Calculated properties

| compound | system | method | remark | harmonic wavenumber [cm⁻¹] | harmonic wavenumber ν̃ of the deuterated analogue (D instead of H) [cm⁻¹] |
|---|---|---|---|---|---|
| a-SiO<sub>2</sub> (4.1 OH/nm²) | band of the Si-O stretch of OH bonded to Si (the higher in wavenumber of 2 such; one mode per cell) at the reacting site before the step O-H* + O-HfI3* → (O)2HfI2* + HI (earlier: HfI4 binds at O-H and loses I as HI), A<sub>cell</sub> = 1.5 nm² | r²SCAN+rVV10 | such values missed their lab check in r2SCAN+rVV10; one small patch, and a learned potential made the glass | 1046 | 1015 |